| compound | space group | system | theory | remark | substitution energy [eV] |
|---|---|---|---|---|---|
| MgAuBiTe$_{3}$ | No. 11 | Na$_{Mg}$ center, 1/4 substitution | MS0 | doubtful: it includes the strain energy of another functional's geometry | -0.40 |
| gallium monosulfide | No. 166 | Fe$_{S}$ center, 1/26 substitution | PET-OMat-S (machine-learned potential) | doubtful: it includes the strain energy of another functional's geometry | 4.22 |
| γ-TaNO | - | Ir$_{Ta}$ center (next to 3 N and 3 O), 1/12 substitution | DFT (LDA) | doubtful: it includes the strain energy of another functional's geometry | 7.82 |
| TaCoNiAl | No. 216 | Zr$_{Ta}$ center, 1/8 substitution | DFT-PBEsol | - | -0.56 |
| ZrTi$_{2}$N$_{3}$ | No. 164 | C$_{N}$ center (site 4 of 4), 1/24 substitution | MACE-MPA-0 (machine-learned potential) | - | 1.45 |
| Sc$_{10}$Sb$_{3}$Te$_{3}$ | No. 189 | Cl$_{Te}$ center, 1/6 substitution | DFT-HSE06 | - | 1.32 |
| AlB$_{3}$P$_{4}$ | No. 160 | Sb$_{P}$ center (site 3 of 4), 1/16 substitution | DFT (LDA) | doubtful: it includes the strain energy of another functional's geometry | 1.97 |
| Zr$_{4}$NiSn | No. 124 | Sb$_{Sn}$ center, 1/4 substitution | DFT-HSE06 | - | -0.70 |
| magnesium metasilicate ilmenite | - | Zr$_{Mg}$ center, 1/8 substitution | DFT-HSE06 | doubtful: it includes the strain energy of another functional's geometry | 4.16 |
| Sc$_{5}$Ir$_{6}$Sn | No. 12 | Nb$_{Sc}$ center (site 2 of 3), 1/10 substitution | BEEF-vdW | - | 1.47 |
| hafnium digermanide | No. 15 | Sn$_{Ge}$ center (8-fold site), 1/20 substitution | PET-OMat-S (machine-learned potential) | - | 0.55 |
| Sr$_{2}$Au$_{3}$Ga | No. 25 | Si$_{Ga}$ center, 1/4 substitution | PET-OMat-S (machine-learned potential) | - | 0.28 |